Calculated properties

Crystal  Space group  Method  Remark  Highest phonon wavenumber at q = 0 (without LO–TO splitting) [cm-1]
trigonal PdAuCuSn2  P3m1  PET-OMat-S (machine-learned potential)  without LO-TO splitting  187
Cs2Cd2SPo2  C2/m  PBEsol  without LO-TO splitting  314